Calculated properties

TASK on r2SCAN geometries predicts that P63mc 4H-SiC with 2.78% Mg occupancy of the Si sublattice (1.3×10²¹ cm⁻³) (periodic array of neutral dopants, site beside 4 C (quasi-cubic), at the undoped r2SCAN lattice, site symmetry 3m, no spin-orbit coupling) (remark: not checked against measurements; another form is close in energy, and other methods may prefer it; the valence band edge is ill-defined) has a dopant-induced shift ΔE of the lowest-lying sublevel of the minority-spin valence-band edge of -0.121 eV, a spectral weight of the lowest-energy component of the split valence band maximum in the minority-spin channel of 72 %, a ΔE on doping, 2nd-lowest split VBM level (minority spin) of 0.725 eV and a minority-spin spectral weight of the second-lowest level of the split valence band edge of 25 %.

optB86b-vdW on r2SCAN geometries gives a Sb dopant on a C site (SbC) in ZrC (zirconium carbide) in Fm3̄m (remark: not checked against measurements) a solution energy of Sb relative to bulk Sb and diamond of 5.10 eV.

r²SCAN gives Pb on Mg's site in MgO in Fm-3m (charge 0, atom: O with 5 Mg at 1.95 to 2.16 Å and 1 Pb at 2.34 Å, 2.3 Å from the defect) a net Bader charge on O in the ground state of -1.59 e and an O Bader charge variation ΔQ with respect to the perfect lattice of 0.08 e.

HSE06//r2SCAN+rVV10 gives the reaction HI(g) → I(surface) + 1/2 H2(g) on initially bare InP(110), after adsorbing 12.2 I per nm² (1.47 nm² cell) (remark: r2SCAN+rVV10 missed its lab check on metals; a lower structure may exist; a rebuilt layer, which a real surface needn't reach) an integral reaction energy at this coverage, averaged from zero coverage of -0.57 eV.

rev-vdW-DF2 predicts that CH3CH2I adsorbed on Ir(111) precovered with 1.9 (Cp) per nm² (1.61 nm² cell) (remark: the layer has a lower arrangement that the search missed) has a d_min(I–Ir), adsorbate I to surface Ir of 2.68 Å, a C–H bond length in the adsorbate of 1.10 Å, a C–C bond distance in the adsorbate of 1.51 Å and a C–I bond length in the adsorbate of 2.21 Å.

PBEsol gives the band of the bend of OH bonded to two Hf (mixed with the symmetric Hf-O stretch of OH bonded to two Hf; the 6th highest in wavenumber of 6 such; one mode per cell) at the reacting site after the step O-H* + TaCl5 → O-TaCl4* + HCl on hydroxylated m-HfO₂(1̄11) with 2.3 terminal and 2.3 bridging OH groups per nm² (1.3 nm² cell) (remark: not checked against measurements; the product may have lower forms; less sure, as it couples to atoms that were held) an infrared intensity I⊥ (per cell, field perpendicular to the surface plane) of 0.0 km/mol.

HSE06-D3(BJ)//r2SCAN+rVV10 gives the etch step *AlCl + HCl(g) → *AlCl-Cl + H (on 1 N), where Cl is shared with Al (HCl splitting its H-Cl bond; once the site has reacted with 1 HCl) on bare AlN(10-10) (0.93 nm² cell) (remark: not checked against measurements; a barrierless path may exist; a higher saddle may lie on the way; the molecule first splits at other atoms; the saddle covers only a later part of the step) an activation energy Ea referenced to the path's starting point of 0.36 eV and a saddle-point energy relative to the separated-reactant asymptote of -2.90 eV.

LAK on r2SCAN geometries predicts that a Zn atom (bonded to 4 O; 3.84 Å from the defect) at an O vacancy holding one H (charge +1; as H on metal; the missing O was bonded to 3 In and 1 Zn; nearest metals In at 2.1 Å, In at 2.2 Å, In at 2.6 Å, Zn at 3.3 Å and In at 3.4 Å) in amorphous In-Zn mixed oxide with a molar In-to-Zn ratio of 5:1 (remark: such values missed their lab check; a learned potential made the glass) has a C_Q(⁶⁷Zn) of 25.1 MHz.

r2SCAN with a full core hole gives the mean spectrum of 64 random O atoms in non-crystalline InGaZnO₄ formed by cooling at 270 kelvin per picosecond (defect-free, 1 eV broadening, energy scale calibrated to ZnO's measured peak) (remark: such values missed their lab check; a learned potential made the glass) a photon energy at which the O K-edge absorption cross section first reaches 0.25 Mb of 531.92 eV, an O K-edge XAS intensity-weighted average energy (IWAE, 528–548 eV) of 538.50 eV and an O K-edge absorption peak energy (single peak) of 534.3 eV.

PBE0-D3(BJ)/SMD//B3LYP-D4 gives the cleavage of the Si–Si bond in the Si cluster model SiH₂(SiH₃)-SiH₃ by aqueous HF₂⁻ (2 further explicit waters, etchant at 1 mol/L, associative path) (remark: this method missed its lab check) a ΔG‡(25 °C, largest rise from reactants or any earlier minimum) of 106.7 kJ mol⁻¹ and a per-bond log10 TST rate (rate in s⁻¹) for 1 M etchant at T = 25 °C of -5.9.

transition-state theory on RPBE//r2SCAN+rVV10 predicts that the reaction O-H* + (O)2TaCl3* → (O)3TaCl2* + HCl (later ligand exchange; following O-H* + TaCl5 → O-TaCl4* + HCl and then O-H* + O-TaCl4* → (O)2TaCl3* + HCl; the grafted Ta is bonded to two O and one OH of the surface) on hydroxylated α-Al2O3(0001), with 15.3 bridging OH per nm² (1.37 nm² cell) (remark: r2SCAN+rVV10 missed its lab check on barriers) has a log₁₀[k(100 °C)/s⁻¹] for the barrier-crossing step of 3.8, a log₁₀[k(200 °C)/s⁻¹] for the barrier-crossing step of 5.8, a log₁₀[k(300 °C)/s⁻¹] for the barrier-crossing step of 7.1 and a log₁₀[k(400 °C)/s⁻¹] for the barrier-crossing step of 8.0.

LAK on r2SCAN geometries gives a Zn atom (neighbours O at 1.94, 2.04 and 2.06 Å; H at 1.62 Å; nearest metal In at 3.02 Å; 1.62 Å from the defect) at an O vacancy holding one H (charge -1; as H on metal; the missing O was bonded to 1 In, 1 Ga and 2 Zn; nearest metals Ga at 2.0 Å, Zn at 2.1 Å, Zn at 2.1 Å, In at 2.5 Å and Ga at 3.3 Å) in amorphous indium gallium zinc oxide with an atomic ratio of In:Ga:Zn = 3:1:2 (remark: such values missed their lab check; a learned potential made the glass; it may ionize in a larger cell; metals trap two of the electrons, and in HSE06 such forms are almost never as stable as charge +1) a C_Q(⁶⁷Zn) of 25.8 MHz and a ηQ of 0.60.

r²SCAN gives an O atom (bonded to 1 In and 3 Zn; 2.74 Å from the defect) at an O vacancy with one H 4.2 Å away (charge -1; as H on metal; the missing O was bonded to 2 In and 2 Zn; the metals nearest to the vacant site are In at 1.6 Å, Zn at 2.0 Å, Zn at 2.5 Å, In at 3.1 Å and Zn at 3.3 Å) in amorphous In-Zn mixed oxide with a molar In-to-Zn ratio of 1:2 (remark: not checked against measurements; a learned potential made the glass; it may ionize in a larger cell; metals trap two of the electrons, and in HSE06 such forms are almost never as stable as charge +1; without the cell's charged background, about 0.2 eV higher per unit of positive charge; with the core hole its sign may differ) an initial-state O 1s core-level shift (CLS) from the mean O binding energy in the defect-free film of -0.01 eV and an O 1s BE shift (initial state only, same atom, defective minus pristine) of 0.01 eV.

optB88-vdW//rev-vdW-DF2 gives the reaction HCOOH* → HCOO* + H* on Ru(10-15) precovered with 1.8 (EtCp) per nm² (1.69 nm² cell) (remark: the same calculation in rev-vdW-DF2 missed its lab check on clean surfaces' barriers; any barrier to entering the layer is left out) a transition-state energy referenced to the vapor-phase reactant of -0.91 eV.

r2SCAN+rVV10 gives the reaction Cl* → Cl(g) (desorption of a radical) at a surface In atom on otherwise clean 2×2-reconstructed InP(111)A (a neighbouring P bears nothing, 1.80 nm² cell) (remark: not checked against measurements) an E_des of 2.72 eV.

r²SCAN gives an O atom (bonded to 2 In and 2 Zn; 3.34 Å from the defect) at an O vacancy with one H 3.0 Å away (charge -1; as H on metal; the missing O was bonded to 1 Ga and 2 Zn; the metals nearest to the vacant site are Ga at 1.6 Å, Zn at 1.7 Å, Zn at 2.0 Å, Zn at 3.0 Å and Zn at 3.2 Å) in amorphous In-Ga-Zn oxide (In:Ga:Zn = 5:1:3) (remark: such values missed their lab check; a learned potential made the glass; it may ionize in a larger cell; metals trap two of the electrons, and in HSE06 such forms are almost never as stable as charge +1; the sign means little, as η is near 1) a ¹⁷O quadrupole coupling C_Q (eQV_zz/h) of 1.64 MHz and a ηQ of 0.99.

HSEsol predicts that Ca on Ga's site next to Hf on Ga's site in beta-Ga2O3 in C2/m (in its lowest form at each charge) (remark: the supercell may bias an open shell's anisotropy; not checked against measurements) has a lowest diagonal component of the elastic dipole tensor in its principal axes, for charge state +1 and a Fermi level at the valence band edge (positive if it swells the crystal) of 16.1 eV, an intermediate principal double-force moment of the defect (elastic dipole, positive = expansive), charge +1, Fermi level at the top of the valence band of 22.8 eV and a most positive principal value of the elastic dipole tensor for charge state +1, Fermi level pinned at the VBM (positive for an expansive defect) of 26.4 eV.

r2SCAN+rVV10 predicts that ZrO₂:(Ca,W) in the polar Pca2₁ phase, on 3.12% and 3.12% of cation sites respectively (stress-free, one quasi-random Zr30CaWO64 cell, uniform polarization reversal with the polar and spacer layers swapping roles) has a mean anion–cation relative displacement of 0.569 Å and an effective charge per anion over the polarisation reversal path of -1.97 e.

PBEsol (partly with r2SCAN force constants) + T-matrix predicts that an As dopant on a P site (AsP) in zinc-blende BP (neutral) (remark: not checked against measurements) has a lowest-lying phonon scattering resonance frequency, phase-shift derived, sharp or broad of 5.9 THz.

G0W0@ωB97X-D3(BJ)//ωB97X-D3(BJ) gives gaseous LaCl2(NHtBu) (name: (tert-butylamido)dichlorolanthanum) (remark: not checked against measurements) a binding energy of occupied level 1 counted down from the HOMO, degenerate levels counted once of 8.8 eV, a binding energy of occupied level 2 counted down from the HOMO, degenerate levels counted once of 10.5 eV, a binding energy of occupied level 3 counted down from the HOMO, degenerate levels counted once of 10.8 eV, a binding energy of occupied level 4 counted down from the HOMO, degenerate levels counted once of 11.1 eV, a binding energy of occupied level 5 counted down from the HOMO, degenerate levels counted once of 11.2 eV and a binding energy of occupied level 6 counted down from the HOMO, degenerate levels counted once of 11.3 eV.

PBE0-D3(BJ)/SMD//B3LYP-D4 predicts that the aqueous oxidation of the Si-Si bond of SiF-Si across the dimer of a nine-atom cage cut from Si(100) and capped with H (a cluster model of silicon) by HO2⁻ (3 further explicit waters, etchant at 1 mol/L, multistep oxidation) (remark: this method missed its lab check; no saddle was found, so a constrained structure stands in for it) has a relative Gibbs energy of TS1 (Si-O formation, 25 °C, separated reactants taken as zero) of 30.9 kJ mol⁻¹.

r2SCAN+rVV10 predicts that the band of the rock of CH3 bonded to N (the highest in wavenumber of 4 such; one mode per cell) at the reacting site before the step NMe2* + H* → HNMe2 (earlier: HNMe2 dissociates at a bond to H) on bare (110)-oriented Mo (1.1 nm² cell) (remark: not checked against measurements) has an infrared intensity I⊥ (per cell, field perpendicular to the surface plane) of 6.1 km/mol.

HSE06 on r2SCAN geometries gives an O atom (bonded to 1 In, 1 Ga and 2 Zn; 2.44 Å from the defect) at an O vacancy (charge +2; the missing O was bonded to 1 In and 2 Ga; nearest metals In at 2.3 Å, Ga at 2.3 Å, Ga at 2.4 Å, In at 2.9 Å and In at 3.4 Å) in amorphous indium gallium zinc oxide with an atomic ratio of In:Ga:Zn = 3:2:1 (remark: such values missed their lab check; a learned potential made the glass; includes a lasting rearrangement of the glass) a ¹⁷O quadrupole coupling C_Q (eQV_zz/h) of -4.01 MHz.

r²SCAN gives an As monovacancy paired with Ga on the As site (VAs–GaAs) in cubic GaAs (charge +1) a Bader charge of one As atom 6.5 Å from the defect center of -0.65 e.

PBEsol on rescaled r2SCAN geometries gives a He interstitial defect (Heᵢ) in Al in Fm3̄m (most stable site, He taken from He gas) (remark: not checked against measurements) a solution energy E_sol excluding zero-point energy of 3.37 eV and a solution energy E_sol with r²SCAN ZPE of 3.46 eV.

r2SCAN+rVV10 gives an α-In₂Se₃-type monolayer of AlInTe₃ (Te-Al-Te-In-Te from the bottom) (relaxed from a polar start, fourfold metal below and sixfold above) (remark: not checked against measurements; another form is lower than the polar one) a valence-band maximum (VBM) aligned to the vacuum above the slab (at a fraction 0.23 of the Γ→M line) of -5.657 eV and an EC(M) − E_vac,top of -4.771 eV.

HSE06 (relaxed in HSE06) predicts that a single H trapped at an O vacancy in amorphous In–Nb–O with an In:Nb cation ratio of 5:1 (mean over sites, Fermi level at the conduction band minimum, against ½O2 and ½H2) (remark: a learned potential made the glass; not checked against measurements; single trapped electrons weren't searched, and may be lower in hybrids; some of its traps are shallow in r2SCAN, and may ionise in a larger cell) has a defect formation energy, q = -1 of 4.37 eV.

G0W0@ωB97X-D3(BJ)//ωB97X-D3(BJ) gives gaseous Si(NMe2)3(OEt) (name: tris(dimethylamino)(ethoxy)silane) (remark: not checked against measurements) a binding energy of occupied level 17 counted down from the HOMO, degenerate levels counted once of 20.1 eV, a binding energy of occupied level 18 counted down from the HOMO, degenerate levels counted once of 21.1 eV, a binding energy of occupied level 19 counted down from the HOMO, degenerate levels counted once of 22.7 eV, a binding energy of occupied level 20 counted down from the HOMO, degenerate levels counted once of 23.9 eV, a binding energy of occupied level 21 counted down from the HOMO, degenerate levels counted once of 27.5 eV and a binding energy of occupied level 22 counted down from the HOMO, degenerate levels counted once of 30.7 eV.

r2SCAN+rVV10 gives the band of the antisymmetric deformation of CH3 bonded to C (mixed with the scissor of CH2 bonded to C and N; 4 modes per cell) at the reacting site after the step O-H* + SiMe3(NEt2) → O-SiMe2(NEt2)* + CH4 on α-cristobalite SiO2(101) with 4.9 single silanols per nm² (1.6 nm² cell) (remark: the product may have lower forms) a share of the assigned vibration in the band of 80 %.

HSE06 predicts that a N dopant on an O site paired with a Ga dopant on a Hf site (NO–GaHf) in HfZrO₄ (hafnium zirconium oxide) in Pc (polar orthorhombic phase, Hf and Zr in alternate (001) planes, charge -1, spin 1/2, on the O site with 2 Hf and 1 Zr at a mean 2.11 Å, about C1 symmetry, nucleus: O with 1 Hf at 2.00 Å, 1 Ga at 2.10 Å and 1 Zr at 2.11 Å, 2.7 Å from the atom with the most spin) (remark: this charge is never the stable one) has an isotropic part of the ¹⁷O hyperfine tensor of -5.64 MHz, a ¹⁷O dipolar hyperfine coupling T (A∥ = a_iso + 2T) of -3.59 MHz, a spin density integrated over the atom's Voronoi cell of 0.019 electrons, a site-projected net spin of s character (PAW sphere) of 0.001 electrons and a site-projected net spin of p character (PAW sphere) of 0.016 electrons.

optB88-vdW//rev-vdW-DF2 predicts that H₂* → 2 H* on Al/Sc-terminated Al₃Sc(111) at 4.3 N(CH₃)₂ nm⁻² precoverage (1.16 nm² cell) (remark: the same calculation in rev-vdW-DF2 missed its lab check on clean surfaces' barriers; it binds differently on the clean surface) has a difference in gas-referenced transition-state energy between the covered and clean surfaces (covered − clean) of 0.02 eV.

rev-vdW-DF2//r2SCAN+rVV10 predicts that initially clean Si(111)-(2×2) adatom–rest-atom surface after adsorption of 7.8 Cl atoms per nm² (1.53 nm² cell) (remark: a rebuilt layer, which a real surface needn't reach; r2SCAN+rVV10 missed its lab check on level shifts) has a vacuum potential energy step change from the unmodified surface, relative to the deep-slab potential of 0.84 eV.